bare Cu(111) surface, reaction [C4H9S]* + SiH2I2 → I* + [C4H9S]SiH2I* at a full inhibitor layer of butanethiol (bound by BuSH → C4H9S* + ½ H2; 6.1 per nm²), 1.48 nm² supercell by r²SCAN+rVV10 (remark: not checked against measurements; a product has no bond to the surface, and might desorb) → reaction energy (from the separated reactants to the adsorbed products) 0.42 eV
the reaction CH3NCH2* → CH3NCH* + H* on Si-terminated HfSi(210) (axes b < c < a) by r²SCAN+rVV10//rev-vdW-DF2 (remark: not checked against measurements) → reaction energy (each species adsorbed separately) 0.09 eV
the reaction SiH2CH3* → SiHCH3* + H* on Sc/Si-terminated ScSi(010) (axes c < a < b) by rev-vdW-DF2 (remark: not checked against measurements; the program warned about an electronic state) → reaction energy (each species adsorbed separately) -0.10 eV
reaction MoO2(CH3C(O)CC(CH3)O)(acac)* → MoO2(acac)* + CH3C(O)CC(CH3)O* on Mo(110), acac: acetylacetonate by rev-vdW-DF2 (remark: this method puts whole depositions too far uphill; close to its periodic image, so may depend on the cell's size) → reaction energy (each species adsorbed separately) -0.93 eV
ligand dissociation (Ti(CH3C(CH2)CH3)I3* → TiI3* + CH3C(CH2)CH3*) on the Al termination of γ-TiAl(110) by RPBE//rev-vdW-DF2 (remark: this method puts whole depositions too far uphill) → reaction energy (each species adsorbed separately) -0.75 eV
native copper oxide modeled as Cu2O(100) with 5.6 bridging OH nm⁻², reaction OH* + BuSH → SBu* + H2O (BuSH = butanethiol), 1.43 nm² supercell by rev-vdW-DF2//r²SCAN+rVV10 (remark: not checked against measurements) → reaction energy (from the separated reactants to the separated products) -1.16 eV
decomposition of chemisorbed or physisorbed SiCl2CH2CHCH2 to surface-bound SiClCH2CHCH2 and Cl on Ni/Si-terminated NiSi(111) by rev-vdW-DF2 (remark: not checked against measurements; the surface itself rearranges) → reaction energy (each species adsorbed separately) -0.55 eV
Mo native oxide, modeled as a-MoO3 with 4.1 OH/nm², reaction Ru(tmm)(CO)3 → Ru(tmm)(CO)2* + CO (Ru(tmm)(CO)3 = tricarbonyl(trimethylenemethane)ruthenium) at a full inhibitor layer of 3-hexyne (bound by hexyne + H* → C6H11*; 2.7 per nm²), 1.46 nm² supercell by rev-vdW-DF2//r²SCAN+rVV10 (remark: not checked against measurements; one patch of a glass that a learned potential made) → reaction energy (from the separated reactants to the adsorbed products) 1.31 eV, reaction energy (from the separated reactants to the separated products) 1.35 eV
surface step H2O* + Cl* ⟶ HCl* + OH* on tetragonal WSi2(112) terminated by Si by rev-vdW-DF2 (remark: not checked against measurements) → reaction energy (each species adsorbed separately) 0.32 eV
non-crystalline SiO2 with 4.1 surface OH groups per square nanometer, reaction O-H* + HfCp(NMe2)3 → O-Hf(C5H5)(NMe2)2* + HNMe2 (HfCp(NMe2)3 = (cyclopentadienyl)tris(dimethylamido)hafnium) at a full inhibitor layer of (dimethylamino)trimethylsilane (bound by SiMe3(NMe2) + H* → SiC3H9* + C2H7N; 2.8 per nm²), 1.45 nm² supercell by rev-vdW-DF2//r²SCAN+rVV10 (remark: not checked against measurements; a spectator ligand has slipped on or left its metal; one patch of a glass that a learned potential made; the slab has a lower form) → reaction energy (from the separated reactants to the adsorbed products) 1.47 eV
Si(100)-(2×1), with one F on each dimer atom, etch step (*Si)SiF3 + *Ge-F → *Si + *Ge + SiF4(g) (SiF4 leaving, with a neighbour's F; once the site has reacted with 2 F2; Ge in place of one of the site's Si neighbours), 1.18 nm² cell by rev-vdW-DF2//r²SCAN+rVV10 (remark: not checked against measurements) → reaction energy (to the adsorbed products, before desorption) -0.51 eV
reaction Ru(C6H6)* + O* → Ru(cyclo[CCHCHCHCHCH])* + OH* on Ru(10-15) by optB88-vdW//rev-vdW-DF2 (remark: this method puts whole depositions too far uphill) → reaction energy (each species adsorbed separately) 0.49 eV
Ta(CH3)3(NH3)Cl2* → Ta(CH3)2(NH3)Cl2* + CH3* on the N-terminated ε-TaN(10-11) surface by RPBE//rev-vdW-DF2 (remark: this method puts whole depositions too far uphill) → reaction energy (each species adsorbed separately) -1.59 eV
CH3N(C)CHCH(O)N(CH)CH3(ads) → CH3N(C)CH(O)CHN(C)CH3(ads) + H(ads) on the Co(0001) surface by r²SCAN+rVV10//rev-vdW-DF2 (remark: not checked against measurements; its magnetic state may differ from rev-vdW-DF2's) → reaction energy (each species adsorbed separately) -0.50 eV
cyclo[C(C)CCHCHCH]* -> CCHCHCHCC* on Al/Sc-terminated Al3Sc(111) by RPBE//rev-vdW-DF2 (remark: not checked against measurements) → reaction energy (each species adsorbed separately) 0.32 eV
SiH3Br(ads) → SiH2Br(ads) + H(ads) on Si-terminated Mo5Si3(110) by r²SCAN+rVV10//rev-vdW-DF2 (remark: not checked against measurements) → reaction energy (each species adsorbed separately) -0.76 eV
clean (100) surface of TiN, reaction MoCl5 → MoCl4* + Cl* at a full inhibitor layer of benzenethiol (bound by PhSH → C6H5S* + ½ H2; 2.8 per nm²), less one molecule per cell,, 1.78 nm² supercell by optB88-vdW//r²SCAN+rVV10 (remark: not checked against measurements; the inhibitors move aside, over an unknown barrier) → reaction energy (from the separated reactants to the adsorbed products) -4.31 eV
bare monoclinic ZrO2(-111), etch step *Zr + *OH + HCl(g) → *Zr-Cl + H2O(g) (HCl turning OH into H2O; once the site has reacted with 1 HCl), 1.33 nm² cell by ωB97M-V//r²SCAN+rVV10 (remark: not checked against measurements; other bonds change too) → reaction energy (from the separated reactants to the separated products) -0.32 eV, reaction energy (from the separated reactants to the separated products, at the best site found) -0.39 eV, desorption energy of the gaseous product 0.55 eV
the reaction Ru(chd)* → Ru(cyclo[CH2CHCHCHCHCH])* + H* on Ru/Si-terminated CsCl-type RuSi(110), chd: 1,3-cyclohexadiene by rev-vdW-DF2 (remark: this method puts whole depositions too far uphill) → reaction energy (each species adsorbed separately) 0.09 eV
Pt(111) with its terrace covered by 0.9 F per nm², etch step *PtF5 + *F → PtF6(g) (the Pt is an adatom, and takes F from the terrace), 1.07 nm² surface cell by RPBE//r²SCAN+rVV10 (remark: not checked against measurements; its electronic state is in doubt) → reaction energy (to the adsorbed product in its lowest form found) -0.21 eV
bare IrO2(110), etch step ClF3(g) → ClF (near the surface, with no covalent bond to it) + 2 F (each on 1 Ir) (ClF3 breaking its Cl-F bond), 1.20 nm² cell by r²SCAN+rVV10 (remark: not checked against measurements; a structure isn't fully relaxed) → reaction energy (from the separated reactants to the product) -5.23 eV
reaction SiF* → F* + Si* on Si-terminated hexagonal MoSi2(10-11) by rev-vdW-DF2 (remark: not checked against measurements) → reaction energy (each species adsorbed separately) 0.10 eV
otherwise unpassivated Ge(001)-(2×1), reaction Cl* + H* → HCl(g) (recombinative desorption) at the two atoms of one dimer (Ge-Cl and Ge-H), 2.56 nm² surface cell by RPBE//r²SCAN+rVV10 (remark: not checked against measurements) → reaction energy (to the separated products) 1.29 eV, reaction energy (to the adsorbed products, before desorption) 1.34 eV, desorption energy of the gaseous product -0.06 eV
reaction Al(N(CH3)2)2* → Al(N(CH3)2)* + N(CH3)2* on Al-terminated Al3Ta(110) by rev-vdW-DF2 (remark: this method puts whole depositions too far uphill) → reaction energy (each species adsorbed separately) 0.50 eV
fluorinated m-HfO2(-111) with 18.3 F/nm², ligand transfer F* + AlCl(CH3)2 → CH3* + AlFCl(CH3), which hands CH3 to a top Hf atom (originally bonded to 5 F and 3 O; already with 2 CH3 in place of as many F), 1.31 nm² surface cell by HSE06-D3(BJ)//r²SCAN+rVV10 (remark: not checked against measurements; a surface atom is also pulled from its site; the starting surface has a lower form; the surface is metastable, as it has a lower form) → reaction energy (from the separated reactants to the separated products) 0.93 eV, reaction energy (from the separated reactants to the adsorbed products, before desorption) -1.29 eV, desorption energy of the gaseous product 2.22 eV
formation of SiOC(CH3)(CHC(CH3)(O))* and H* from SiHOC(CH3)(CHC(CH3)(O))* on the IrSi(011) surface terminated by Si atoms (axes chosen so that b < a < c) by RPBE//rev-vdW-DF2 (remark: not checked against measurements) → reaction energy (each species adsorbed separately) 0.45 eV
cyclo[C(CH2CH3)(SiI)CHCHCHCH]* decomposition to (EtCp)* and SiI* over Ni-terminated δ-Ni2Si(100) (indexed with b < a < c) by r²SCAN+rVV10//rev-vdW-DF2 (remark: not checked against measurements; a bond is so stretched that an adsorbate may be little more than its pieces) → reaction energy (each species adsorbed separately) -0.41 eV
the reaction CH3O* → HCHO* + H* on Al/Rh-terminated RhAl(110) by optB88-vdW//rev-vdW-DF2 (remark: not checked against measurements) → reaction energy (each species adsorbed separately) 0.46 eV
bare W(110), reaction HfCp(NMe2)3 → C11H22HfN3* + H* (by C-H scission; HfCp(NMe2)3 = (cyclopentadienyl)tris(dimethylamido)hafnium) at a full inhibitor layer of trichloro(propyl)silane (bound by Si(nPr)Cl3 → SiC3H7* + 3 Cl*; 1.3 per nm²), less one molecule per cell,, 1.48 nm² cell by r²SCAN+rVV10 (remark: not checked against measurements; the inhibitors move aside, over an unknown barrier) → reaction energy (from the separated reactants to the adsorbed products) -4.36 eV
HCOOH(ads) → COOH(ads) + H(ads) on the Rh(211) surface by r²SCAN+rVV10//rev-vdW-DF2 (remark: not checked against measurements; the slab's lower magnetic state isn't used) → reaction energy (each species adsorbed separately) -0.69 eV
cyclo[C(CH2CH3)(SiH3)CHCHCHCH]* → EtCp* + SiH3* on Si-terminated CoSi2(111) by RPBE//rev-vdW-DF2 (remark: not checked against measurements) → reaction energy (each species adsorbed separately) -0.73 eV
bare Ta(110) surface, etch step ClF3(g) → Cl (on 3 Ta) + 3 F (each on 3 Ta) (ClF3 breaking its Cl-F bond), 1.23 nm² surface cell by RPBE//r²SCAN+rVV10 (remark: not checked against measurements) → reaction energy (from the separated reactants to the product) -13.39 eV